{"formula": "Fe2PtPdNi2", "sg": "P4/mmm", "case": "(110) surface, 3.7 Å film", "xc": "DFT-PBEsol", "work function [eV]": 5.0}